{"compound": "SrMgSbCl", "space_group": "R-3m", "system": "face: (1 1 0), atoms: as cut", "method": "a search for surface states (r2SCAN+rVV10)", "computed band gap at the surface [eV]": 1.52}
{"compound": "Mg3PN", "space_group": "Pnma", "system": "face: (1 2 1)", "method": "a search for surface states (r2SCAN)", "computed band gap at the surface [eV]": 1.61}